Simulation summary

DFT-r2SCAN run on Pd2AuGe4 [R-3m] finished: Im ε_inter at ħω = 3 eV = 11, Im ε_inter at ħω = 5 eV = 6.2
DFT-r2SCAN run on HfIrPt [No. 63] finished: Im ε_inter at ħω = 3 eV = 17, Im ε_inter at ħω = 5 eV = 13
DFT-r2SCAN run on Sc3Rh4As4 [No. 71] finished: Im ε_inter at ħω = 3 eV = 15, Im ε_inter at ħω = 5 eV = 8.8
DFT-r2SCAN run on TaPdCu [No. 187] finished: Im ε_inter at ħω = 0.5 eV = 38, Im ε_inter at ħω = 0.75 eV = 28, Im ε_inter at ħω = 1 eV = 22, Im ε_inter at ħω = 1.25 eV = 21, Im ε_inter at ħω = 1.5 eV = 18, Im ε_inter at ħω = 2 eV = 25
r²SCAN+rVV10 run on super-Cmcm indium monoantimonide finished: Im ε_inter at ħω = 0.5 eV = 35, Im ε_inter at ħω = 0.75 eV = 34, Im ε_inter at ħω = 1 eV = 36, Im ε_inter at ħω = 1.25 eV = 39, Im ε_inter at ħω = 1.5 eV = 40, Im ε_inter at ħω = 2 eV = 41
DFT-r2SCAN run on Pd3Au2In4 [C2/m] finished: Im ε_inter at ħω = 0.5 eV = 89, Im ε_inter at ħω = 0.75 eV = 66, Im ε_inter at ħω = 1 eV = 39, Im ε_inter at ħω = 1.25 eV = 27, Im ε_inter at ħω = 1.5 eV = 22, Im ε_inter at ħω = 2 eV = 15
DFT-r2SCAN run on YAu6Zn6 [No. 71] finished: Im ε_inter at ħω = 3 eV = 7.9, Im ε_inter at ħω = 5 eV = 5.4
DFT-r2SCAN run on MgCo4B4 [No. 137] finished: Im ε_inter at ħω = 0.5 eV = 49, Im ε_inter at ħω = 0.75 eV = 32, Im ε_inter at ħω = 1 eV = 27, Im ε_inter at ħω = 1.25 eV = 29, Im ε_inter at ħω = 1.5 eV = 31, Im ε_inter at ħω = 2 eV = 24
DFT-r2SCAN run on Mn2Co2NiPtAl2 [P-4m2] finished: Im ε_inter at ħω = 0.5 eV = 19, Im ε_inter at ħω = 0.75 eV = 9.8, Im ε_inter at ħω = 1 eV = 7.1, Im ε_inter at ħω = 1.25 eV = 7.4, Im ε_inter at ħω = 1.5 eV = 8.7, Im ε_inter at ħω = 2 eV = 18
DFT-r2SCAN run on SrPt2Al2 [No. 129] finished: Im ε_inter at ħω = 0.5 eV = 90, Im ε_inter at ħω = 0.75 eV = 58, Im ε_inter at ħω = 1 eV = 32, Im ε_inter at ħω = 1.25 eV = 27, Im ε_inter at ħω = 1.5 eV = 19, Im ε_inter at ħω = 2 eV = 13
DFT-r2SCAN run on ZnAl14Si [No. 38] finished: Im ε_inter at ħω = 3 eV = 6.6, Im ε_inter at ħω = 5 eV = 1.3
DFT-r2SCAN run on CaLaPt2 [No. 225] finished: Im ε_inter at ħω = 3 eV = 10, Im ε_inter at ħω = 5 eV = 11
DFT-r2SCAN run on La2AgAl7 [No. 115] finished: Im ε_inter at ħω = 3 eV = 17, Im ε_inter at ħω = 5 eV = 7.1
DFT-r2SCAN run on ScNi4Ge2 [No. 136] finished: Im ε_inter at ħω = 3 eV = 10, Im ε_inter at ħω = 5 eV = 7.3
DFT-r2SCAN run on SrAu5 [P6/mmm] finished: Im ε_inter at ħω = 0.5 eV = 38, Im ε_inter at ħω = 0.75 eV = 15, Im ε_inter at ħω = 1 eV = 10, Im ε_inter at ħω = 1.25 eV = 8.9, Im ε_inter at ħω = 1.5 eV = 7.9, Im ε_inter at ħω = 2 eV = 12
DFT-r2SCAN run on TiVMnN [I4mm] finished: Im ε_inter at ħω = 0.5 eV = 8.3, Im ε_inter at ħω = 0.75 eV = 23, Im ε_inter at ħω = 1 eV = 36, Im ε_inter at ħω = 1.25 eV = 28, Im ε_inter at ħω = 1.5 eV = 23, Im ε_inter at ħω = 2 eV = 19
DFT-r2SCAN run on Nb2VPd [P4/mmm] finished: Im ε_inter at ħω = 3 eV = 17, Im ε_inter at ħω = 5 eV = 12
DFT-r2SCAN run on HfAuGa2 [No. 123] finished: Im ε_inter at ħω = 3 eV = 18, Im ε_inter at ħω = 5 eV = 9.7
DFT-r2SCAN run on NiAu3 [No. 139] finished: Im ε_inter at ħω = 0.5 eV = 92, Im ε_inter at ħω = 0.75 eV = 59, Im ε_inter at ħω = 1 eV = 42, Im ε_inter at ħω = 1.25 eV = 29, Im ε_inter at ħω = 1.5 eV = 23, Im ε_inter at ħω = 2 eV = 19
DFT-r2SCAN run on BaPdGa2Ge [No. 107] finished: Im ε_inter at ħω = 3 eV = 12, Im ε_inter at ħω = 5 eV = 5.6
DFT-r2SCAN run on RhIr2Zn [No. 12] finished: Im ε_inter at ħω = 3 eV = 17, Im ε_inter at ħω = 5 eV = 6.5
DFT-r2SCAN run on Hf2GeAs [No. 166] finished: Im ε_inter at ħω = 0.5 eV = 10, Im ε_inter at ħω = 0.75 eV = 7.3, Im ε_inter at ħω = 1 eV = 7.3, Im ε_inter at ħω = 1.25 eV = 8.5, Im ε_inter at ħω = 1.5 eV = 9.1, Im ε_inter at ħω = 2 eV = 12
DFT-r2SCAN run on La2Ni2Cu3 [No. 12] finished: Im ε_inter at ħω = 3 eV = 12, Im ε_inter at ħω = 5 eV = 6.8
DFT-r2SCAN run on Zr4NbNi5Sn5 [No. 160] finished: Im ε_inter at ħω = 3 eV = 23, Im ε_inter at ħω = 5 eV = 11
DFT-r2SCAN run on Ag4Zn2Sn [No. 139] finished: Im ε_inter at ħω = 0.5 eV = 108, Im ε_inter at ħω = 0.75 eV = 50, Im ε_inter at ħω = 1 eV = 71, Im ε_inter at ħω = 1.25 eV = 50, Im ε_inter at ħω = 1.5 eV = 27, Im ε_inter at ħω = 2 eV = 18
DFT-r2SCAN run on TbGa [No. 63] finished: Im ε_inter at ħω = 0.5 eV = 28, Im ε_inter at ħω = 0.75 eV = 28, Im ε_inter at ħω = 1 eV = 23, Im ε_inter at ħω = 1.25 eV = 19, Im ε_inter at ħω = 1.5 eV = 17, Im ε_inter at ħω = 2 eV = 15
DFT-r2SCAN run on LaY4Pd5 [No. 123] finished: Im ε_inter at ħω = 3 eV = 6.2, Im ε_inter at ħω = 5 eV = 9.5
DFT-r2SCAN run on La2Rh3IrGa4 [P-4m2] finished: Im ε_inter at ħω = 3 eV = 11, Im ε_inter at ħω = 5 eV = 7.4
DFT-r2SCAN run on Sc4CoIn3 [No. 123] finished: Im ε_inter at ħω = 3 eV = 15, Im ε_inter at ħω = 5 eV = 9.4
DFT-r2SCAN run on CaPtCuSi2 [No. 119] finished: Im ε_inter at ħω = 0.5 eV = 52, Im ε_inter at ħω = 0.75 eV = 32, Im ε_inter at ħω = 1 eV = 27, Im ε_inter at ħω = 1.25 eV = 20, Im ε_inter at ħω = 1.5 eV = 12, Im ε_inter at ħω = 2 eV = 9.3
r²SCAN+rVV10 run on GeI3Br4 [Amm2] finished: Im ε_inter at ħω = 0.5 eV = 0.00, Im ε_inter at ħω = 0.75 eV = 0.00, Im ε_inter at ħω = 1 eV = 0.00, Im ε_inter at ħω = 1.25 eV = 0.06, Im ε_inter at ħω = 1.5 eV = 0.10, Im ε_inter at ħω = 2 eV = 0.30
DFT-r2SCAN run on ordered LaNi2Sb0.5P1.5 [No. 115] finished: Im ε_inter at ħω = 0.5 eV = 71, Im ε_inter at ħω = 0.75 eV = 33, Im ε_inter at ħω = 1 eV = 19, Im ε_inter at ħω = 1.25 eV = 18, Im ε_inter at ħω = 1.5 eV = 17, Im ε_inter at ħω = 2 eV = 15